[r2SCAN+rVV10] α-AlF3 (11-20), reaction Al* + 3 F* + 3 HBr(g) → Al vacancy + AlBr3(g) + 3 HF(g) at a top Al atom (originally bonded to 5 F), 1.39 nm² surface cell (remark: this method missed its lab check on which materials etch): overall reaction energy per atom removed = 4.95 eV